First-principles data

## MgCdZnTe3 (Imm2), (010)-oriented surface, 8.9 Å slab
mTASK results
EA: 2.52 eV